Simulation summary

Q: What does PBEsol give for Zr$_2$CeC$_2$N (space group P4/nmm)?
A: The area-averaged γ of the equilibrium crystal shape (ECS) is 0.92 J/m², the relative area of the most exposed facet family in the Wulff construction is 53 %, the particle flatness (Wulff model) is 2.25, the crystal elongation from the Wulff construction is 1, the equilibrium morphology sphericity is 0.75 and the ΔE$_f$ (5 nm particle) is -0.952 eV per atom.

Task: estimate the r2SCAN+rVV10 result for NaCuIn2S4 (space group I-42m) (face: (0 0 1)) (remark: with most of the surface rearranged).
Answer: area-averaged γ of the equilibrium crystal shape (ECS) 0.57 J/m², particle flatness (Wulff model) 1.28, crystal elongation from the Wulff construction 1, equilibrium morphology sphericity 0.91, ΔE$_f$ (5 nm particle) -0.704 eV per atom and proportion of the equilibrium crystal habit covered by {001} faces 11 %

Task: estimate the r2SCAN result for Zr$_7$HfSi$_{10}$Se$_2$ (space group Amm2).
Answer: area-averaged γ of the equilibrium crystal shape (ECS) 0.61 J/m², relative area of the most exposed facet family in the Wulff construction 73 %, particle flatness (Wulff model) 5.57, crystal elongation from the Wulff construction 1.04, equilibrium morphology sphericity 0.59 and ΔE$_f$ (5 nm particle) -0.790 eV per atom

Q: What does r2SCAN+rVV10 give for LaCs$_2$Sb$_4$O$_{12}$F (space group R-3)?
A: The area-averaged γ of the equilibrium crystal shape (ECS) is 0.42 J/m², the relative area of the most exposed facet family in the Wulff construction is 70 %, the particle flatness (Wulff model) is 4.6, the crystal elongation from the Wulff construction is 1, the equilibrium morphology sphericity is 0.64 and the ΔE$_f$ (5 nm particle) is -2.002 eV per atom.